DFT results

Zr3TlC (space group #221) / DFT (r2SCAN) / magnetic moment: 0.0 Bohr magnetons per atom
PbTi4(PO4)6 (space group #148) / r2SCAN+rVV10 / magnetic moment: 0.0 Bohr magnetons per atom
Mn2FeWO6 (space group #146) / DFT (r2SCAN) / magnetic moment: 0.4 Bohr magnetons per atom
TlAg7Cd16Ga8S32 (space group #8) / r2SCANh / magnetic moment: 0.0 Bohr magnetons per atom
AgIn3As2Se2 (space group Fmm2) / r2SCAN+rVV10 / magnetic moment: 0.0 Bohr magnetons per atom
Ta3AlC2 MAX phase / DFT (r2SCAN) / magnetic moment: 0.0 Bohr magnetons per atom
Zn16Hf7ZrO32 (space group C2/m) / r2SCANh / magnetic moment: 0.0 Bohr magnetons per atom
Al4SiC4 (space group #186) / r2SCANh / magnetic moment: 0.0 Bohr magnetons per atom
Na5H13C4P2O16 (space group C2/c) / DFT (r2SCAN) / magnetic moment: 0.0 Bohr magnetons per atom
MnSi31B16P16 (space group #5) / DFT (r2SCAN) (remark: the magnetic order is undecided) / magnetic moment: 0.0 Bohr magnetons per atom
LaZnIn3 (space group #107) / r2SCAN+rVV10 / magnetic moment: 0.0 Bohr magnetons per atom
Ti4AgIn (space group Cmmm) / DFT (r2SCAN) / magnetic moment: 0.0 Bohr magnetons per atom
Hf4Cd2O (space group #12) / DFT (r2SCAN) / magnetic moment: 0.0 Bohr magnetons per atom
NaRhSe2 (space group #164) / r2SCAN+rVV10 / magnetic moment: 0.0 Bohr magnetons per atom
lanthanum dodecaboride (space group #225) / DFT (r2SCAN) / magnetic moment: 0.0 Bohr magnetons per atom
GeSi3 (space group #115) / r2SCAN+rVV10 / magnetic moment: 0.0 Bohr magnetons per atom
Ag5Au4 (space group #139) / DFT (r2SCAN) / magnetic moment: 0.0 Bohr magnetons per atom
VFeB (space group #189) / DFT (r2SCAN) / magnetic moment: 0.0 Bohr magnetons per atom
GdCoGe2 (space group #63) / DFT (r2SCAN) / magnetic moment: 0.0 Bohr magnetons per atom
Rb4MgCl6 (space group R-3c) / r2SCAN+rVV10 / magnetic moment: 0.0 Bohr magnetons per atom
PbThN (space group #129) / hybrid DFT (HSE06) / magnetic moment: 0.0 Bohr magnetons per atom
CuCd4Se5 (space group #119) / r2SCAN+rVV10 (remark: the magnetic order is undecided) / magnetic moment: 0.0 Bohr magnetons per atom
SrTiSi2O7 (space group #63) / DFT (r2SCAN) / magnetic moment: 0.0 Bohr magnetons per atom
KLiSe (space group #129) / DFT (r2SCAN) / magnetic moment: 0.0 Bohr magnetons per atom